Q: What does r²SCAN+rVV10 give for the reaction SiH2Cl2(g) → SiH2Cl* + Cl* (dissociative adsorption; the two halves go to facing atoms of two dimer rows) at whichever two nearby dimer atoms give the lowest path (bare Ge and bare Ge) on clean Ge(001)-2x1 with its in-plane lattice constant changed by −1.5% (2.48 nm² cell) (remark: this method missed its lab check on barriers; no saddle was found; the barrier from the intact adsorbed state is unknown)?
A: The activation energy from the start of the reaction path is 0.00 eV.

Q: What does HSE06 ΔSCF on r²SCAN geometries give for a Ga atom (neighbours O at 1.92, 1.95, 1.98, 2.07, 2.09 and 2.22 Å; nearest metal Zn at 2.97 Å) in glassy InGaZnO4 (defect-free, quenched sample 6) (remark: not checked against measurements; a learned potential made the glass)?
A: The Ga 2p chemical shift in binding energy, referenced to the average of all Ga sites in the defect-free film is 0.11 eV.

Task: estimate the ωB97M-V/SMD//B3LYP-D4 result for water-induced Si–Si bond scission in the Si(SiH3)2(OH)-SiH3 cluster model of silicon in aqueous solution (1 further explicit water, in pure water, direct path with no adduct) (remark: this method missed its lab check).
Answer: electronic complexation energy (reactant complex minus separated reactants) -28.0 kJ/mol, electronic energy of the transition state relative to the separated reactants (Si-O forms, Si-Si breaks and H transfer) 91.0 kJ/mol and relative electronic energy of the product complex (separated reactants set to zero) -105.5 kJ/mol

Task: estimate the RPBE on rescaled r²SCAN geometries result for a freestanding 1.71-nm-thick (100)-oriented thin film of metallic rhodium (Rh) in Fm-3m, cubic (9 atomic layers, 300 K, current along [011]) (remark: not checked against measurements).
Answer: ballistic conductance per unit width 38.2 G₀/nm, ballistic Landauer conductance per cross-sectional area G/A 1.71 ×10¹⁵ S/m², (G_bal/A)/(G_bal/A)_bulk 0.755 and σ/σ_bulk (same constant τ) 0.591

Task: estimate the binary-encounter-Bethe (BEB) theory on Hartree-Fock orbitals with an ωB97M-V threshold result for gaseous TaF3Cl2 (name: dichlorotrifluorotantalum) (remark: not checked against measurements; Hartree-Fock's electronic state may differ from DFT's).
Answer: Maxwellian electron-impact ionization rate coefficient at T_e = 2 eV 7.1e-17 m³/s, Maxwellian electron-impact ionization rate coefficient at T_e = 3 eV 9.2e-16 m³/s, Maxwellian electron-impact ionization rate coefficient at T_e = 5 eV 8.6e-15 m³/s and Maxwellian electron-impact ionization rate coefficient at T_e = 10 eV 5.9e-14 m³/s

Q: What does r²SCAN + Boltzmann transport with a constant mean free path give for Na5Sn2 in R-3m, rhombohedral (r2SCAN structure) (remark: this method missed its lab check; a component's sign depends on the scattering that is assumed)?
A: The ordinary Hall coefficient R_0 at 295 K in a weak field parallel to a (negative for electron-like carriers) is 11.2 ×10⁻¹⁰ m³/C, the ordinary Hall resistivity per unit field ρ_H/B at 295 K for weak B along c (negative for electron-like conduction) is -0.192 ×10⁻¹⁰ m³/C and the low-field ordinary Hall constant at 295 K, averaged over field directions (positive if hole-like) is 7.38 ×10⁻¹⁰ m³/C.

Q: What does r²SCAN+rVV10//rev-vdW-DF2 give for CH3C(O)NCH2 adsorbed on the Ru(10-15) surface (remark: the same calculation in rev-vdW-DF2 missed its lab check)?
A: The adsorption energy (negative values indicate binding) is -3.58 eV and the formation energy referenced to gas-phase CH4, NH3, H2O and H2 is 2.00 eV.

Task: estimate the RPBE result for Cl on Au's site in AuAl2 in Fm-3m (remark: not checked against measurements).
Answer: formation energy relative to the most stable Cl site in the extreme Au-rich limit, where a native defect has zero formation energy 1.31 eV, formation energy relative to the most stable Cl site in the extreme Al-rich limit, where a native defect has zero formation energy 0.00 eV and ΔE_f relative to the most stable Cl site (midpoint chemical potentials) 0.16 eV